DFT results

Task: estimate the r2SCAN+rVV10 result for tetragonal In₂AgNaTe₄ [I-4].
Answer: mass density 5.10 g/cm^3, energy relative to competing phases 29 meV/atom and cohesive energy 2.95 eV per atom